Computed values

- EtNH2 adsorbed on fluorinated monoclinic HfO2(-111), with 18.3 F per nm², adsorbed without dissociation, 0.76/nm²: HSE06-D3//r2SCAN+rVV10 (remark: not checked against measurements; the surface is metastable, as it has a lower form; a bond of the surface opens) adsorption energy (negative if bound) -1.72 eV
- SiCl4 at the CH3-terminated Si(111) surface, one CH3 per topmost Si, adsorbed without dissociation, 0.87/nm²: rev-vdW-DF2//r2SCAN+rVV10 (remark: not checked against measurements) adsorption energy (negative if bound) -0.29 eV
- atomic N adsorbed on dried amorphous SiO2, with strained, exposed Si and 1.4 free OH per nm², coverage 0.69 per nm²: RPBE-D3//r2SCAN+rVV10 (remark: the same calculation in r2SCAN+rVV10 missed its lab check; one small patch, and a learned potential made the glass; the surface is metastable, as it has a lower form; a bond of the surface opens) adsorption energy (negative if bound) -1.90 eV, adsorption energy (against half a free N2 molecule) 3.16 eV
- RuCl4 adsorbed on Ru(0001): rev-vdW-DF2 (remark: this method missed its lab check) adsorption energy (negative if bound) -6.16 eV, formation energy (against Ru(s), HCl(g) and H2(g)) -4.24 eV
- c-C(CHCH3)CHCHCHCH/Mo(110): RPBE//rev-vdW-DF2 (remark: the same calculation in rev-vdW-DF2 missed its lab check) adsorption energy (negative if bound) -1.81 eV, formation energy (against CH4(g) and H2(g)) 7.22 eV
- Al2Cl6 adsorbate on a hydroxylated α-Al2O3(0001) surface with a bridging OH coverage of 15.3 per nm², adsorbed without dissociation, 0.73/nm²: ωB97M-V//r2SCAN+rVV10 (remark: not checked against measurements; partly dissociated, with a bond stretched by over 18%) adsorption energy (negative if bound) -3.33 eV